Simulation summary

LDA (VWN) predicts that ZrSe2 (Fm-3m) (remark: doubtful) has an electronic DOS in a window of about ±0.2 eV centered on the Fermi energy of 0.540 states/eV per atom.
DFT-LDA predicts that the lithium titanium selenide LiTiSe₂ (P3̄m1, No. 164) (at the lattice parameters of LiTiS₂) has an electronic DOS in a window of about ±0.2 eV centered on the Fermi energy of 0.420 states/eV per atom and an average v_F of 4.659 10⁵ m/s.
r2SCAN meta-GGA predicts that the indium aluminum nitride In₃AlN₄ (Pc, No. 7) (under biaxial strain of -1% in the (001) plane) has a cell parameter a of 5.498 angstrom, a b of 6.822 angstrom, a c of 5.965 angstrom, a ρ of 6.346 g/cm3, a nearest-neighbor distance averaged over all atoms of 2.010 angstrom and a shortest In nearest-neighbour distance of 2.111 angstrom.
DFT (PBE) gives Cd₂S₈SeTeZn₈ (Pm, No. 6) (uniaxial strain ε = +1.5% along [100]) a conduction-band effective mass of 0.14 mₑ.
PBE0 gives zinc-blende CdTe (F-43m) (+1.2% uniaxial strain along [110]) a theoretical direct band gap of 1.921 eV. In the lab, unstrained CdTe (F-43m) shows a band gap of 1.5 eV (bulk).
r2SCAN meta-GGA predicts that SnC3O8 (P3m1) has a theoretical energy band gap of 1.95 eV.
PET-MAD-S 1.6 (machine-learned potential) predicts that HfN₈Si₅ (Pm, No. 6) has a ΔE_f of -1.26 eV/atom.
r2SCAN+D3(BJ) predicts that Sb4S3Se3 (P21/m) has an average volume per atom of 26.1 A^3/atom.